Simulation summary

We ran HISS on interstitial C near the interface of SiO2 on the polar faces of 4H-SiC (0.9 Å into the amorphous SiO2 from interface 2, the C face, (000-1), of 4H-SiC against SiO2, bonded to 2 O + 1 Si at charge +1, bonded to 2 O + 2 Si at charge -2) (remark: one site in one model; one charge is only metastable; includes a wider rearrangement of the stack; the defect moves or rebonds away from this site; not converged with the cell's size; its depth differs with its charge; the same calculation in HSE06 missed its lab check) and found that its thermodynamic charge-state transition energy (-1/-2) measured from the valence band top of 4H-SiC is 4.45 eV.